At the MS1 level, Cs2BaCdAs2 (I4mm) (remark: doubtful: it includes the strain energy of another functional's geometry) shows a total-energy difference E − E(ordered P-4m2) of 15.98 meV/atom.
At the PBEsol level, Ga2NiRh3 (P-3m1) (uniaxially strained by -3% along [1-100]) shows an electronic density of states near the Fermi level (within about 0.2 eV) of 0.886 states/eV per atom, an electron spin polarization in an energy window around E_F of -24.30 %, a largest single-site spin moment (m_max) of 0.499 Bohr magnetons, a strain energy E_s of 7.897 meV/atom and a uniaxial stress σ (positive in tension) of -6.925 GPa.
According to rev-vdW-DF2, GeI2O2Sn (P4mm) has an electronic density of states near the Fermi level (within about 0.2 eV) of 0.379 states/eV per atom.
According to HISS, Fe2Ir7Ni2Os (Cmm2) has a calculated band-gap energy of 0.00 eV.
At the PBEsol level, Ag3F7Ge (R3m) (uniaxially strained by +3% along [11-20]) shows a c of 9.728 Å, a density ρ of 6.146 g/cm^3, an avg. NN distance r_NN of 2.044 Å, a shortest Ag–neighbor distance in the first coordination shell of 2.359 Å, a longest Ag–neighbour distance in the first coordination sphere of 2.624 Å and an average lateral strain of -1.190 %.
At the PET-OMAD-S (machine-learned potential) level, MgPd2Zr (P63/mmc) shows an elastic tensor component C44 of 29.41 GPa, a ν_H of 0.358, a longitudinal wave speed c_L in a polycrystal of 4.769 km/s, a transverse sound velocity v_t of the polycrystalline aggregate of 2.242 km/s and a Debye temperature from elastic wave velocities of 289.3 K.
According to OFR2, LuNb2ScSi2 (Ima2) (remark: doubtful: it includes the strain energy of another functional's geometry) has a formation energy from the elements of -0.65 eV per atom.
At the EAM (force field) level, Ag7Cu2 (P-31m) (at 6 GPa) shows a volume per atom of 15.3 Å^3/atom.
At the MS-PBEl level, MgSe2V (C2/m) shows an effective mass of electrons of 1.02 m_0.
At the AM05 level, Cl6In2LaTl (R3) shows a hole effective mass m_h* harmonically averaged over directions of 2.148 m_0.
According to HSE06, Al2CoCuIr2Ti2 (P-4m2) (up-up-down magnetic order) has a net magnetic moment μ of 0.05 μ_B/atom.
According to LAK, MoNi5 (P-62m) (at 5 GPa) has an electronic density of states near the Fermi level (within about 0.2 eV) of 1.081 states/eV per atom.